Simulation summary

Task: estimate the r²SCAN+rVV10 result for tetragonal TiSb2 (101) deposited on orthorhombic TiSi (001).
Answer: work of separation 1.84 J/m², shortest distance across 2.54 Å and contact potential 0.365 eV

Task: estimate the r²SCAN+rVV10 result for Pm-3m AuZn(100) on Pnma CuSbS2(001).
Answer: shortest distance across 2.35 Å and interface dipole 0.0959 eV

Q: What does r²SCAN+rVV10 with HSE06 band edges give for the tetragonal Bi2O2Te (103)/α-NaFeO2-type KBiS2 (10-14) interface?
A: The valence offset (film less substrate) is 1.12 eV and the conduction offset (film less substrate) is -0.369 eV.

Q: What does r²SCAN+rVV10 with HSE06 band edges give for the tetragonal CuGaS2 (101)/monoclinic NdCuS2 (001) interface (remark: 4f levels left out)?
A: The valence offset (film less substrate) is 0.0632 eV and the conduction offset (film less substrate) is 0.176 eV.